First-principles data

LaPd2P2 [I4/mmm] by DFT (PBE) → volume per atom 17.8 A^3/atom
Hg2Cd2O3S [P4/mmm] by DFT (PBEsol) → volume per atom 15.5 A^3/atom
Ni2GeSi [P21], (001) biaxial strain, ε = -0.5% by PET-MAD-S 1.6 (machine-learned potential) (remark: doubtful: it relaxed to a cell whose proportions differ from the given one's by over 8%) → volume per atom 12.3 A^3/atom
PbCdS2O6 [Pm], +1.5% biaxial strain in the (001) plane by DFT (PBEsol) → volume per atom 13.7 A^3/atom